transition-state theory on HSE06-D3(BJ)//r2SCAN+rVV10 predicts that the reaction O-Zr(NEtMe)(OH)2* + H2O → O-Zr(OH)3* + HNEtMe (co-reactant's ligand exchange; following O-H* + Zr(NEtMe)4 → O-Zr(NEtMe)3* + HNEtMe and then O-Zr(NEtMe)3* + H2O → O-Zr(NEtMe)2(OH)* + HNEtMe and then O-Zr(NEtMe)2(OH)* + H2O → O-Zr(NEtMe)(OH)2* + HNEtMe; the grafted Zr is bonded to one O and one OH of the surface) on low-cristobalite SiO₂(101) carrying 4.9 single (Q³) SiOH groups per 100 Å² (calculated in a cell of 1.63 square nanometers) (remark: r2SCAN+rVV10 missed its lab check on barriers) has a log10 of the rate constant of crossing the barrier in s⁻¹ (from the adsorbed state, 100 °C) of 10.9, a log10 of the rate constant of crossing the barrier in s⁻¹ (from the adsorbed state, 200 °C) of 11.1, a log10 of the rate constant of crossing the barrier in s⁻¹ (from the adsorbed state, 300 °C) of 11.2 and a log10 of the rate constant of crossing the barrier in s⁻¹ (from the adsorbed state, 400 °C) of 11.3.